Q: What does PBEsol give for tetragonal Ti2PbBaO6 [No. 123]?
A: The lattice constant a is 3.952 Å, the lattice constant c is 7.890 Å, the density is 7.228 g/cm³, the mean distance to the nearest neighbour is 2.130 Å, the shortest distance from Ti to its first shell of neighbours is 1.945 Å and the longest distance from Ti to its first shell of neighbours is 2.000 Å.

Q: What does optB88-vdW give for a 2D slab of Sn2TiZrS8 (+1% biaxial strain in its plane)?
A: The electron affinity is 6.76 eV.

Task: estimate the GLLB-SC result for CuAu-type InGaP2 (+1.6% biaxial strain in the (001) plane).
Answer: calculated band gap 1.75 eV
As measured, unstrained InGaP2 (phase not stated) has a band gap of 1.8 eV.

Task: estimate the PBE result for rhombohedral Ni13Fe2Mo11 [No. 166].
Answer: energy of formation -0.01 eV per atom

Q: What does HSE03 give for tetragonal CrCeAsS [No. 129]?
A: The calculated band gap is 0.00 eV.

Task: estimate the r2SCAN result for orthorhombic ZnMgCd3SeTe4 [No. 21].
Answer: volume 32.2 Å³ per atom

Task: estimate the PBE result for monoclinic V2Ti2Si3Ge [No. 6].
Answer: density of states within about 0.2 eV of the Fermi level 0.712 states/eV per atom

Q: What does RPBE+U give for a 2D slab of CoSr2O2I2 (remark: doubtful)?
A: The ionization potential is 4.18 eV.

Q: What does PET-MAD-S 1.6 (machine-learned potential) give for cubic TiNaTlF6 [No. 216]?
A: The lowest optical phonon at the zone centre (negative if imaginary) is 62.48 cm⁻¹.

Task: estimate the PBEsol result for cubic SnRb4S4 [No. 215] (remark: without LO-TO splitting).
Answer: top optical phonon 325 cm⁻¹

Q: What does TPSS give for tetragonal FeCoMn2 [No. 123]?
A: The net moment is 1.77 μB per atom.

Task: estimate the PBE result for CuZn4 [C2/m] (+3% uniaxial strain along [100]).
Answer: volume 14.3 Å³ per atom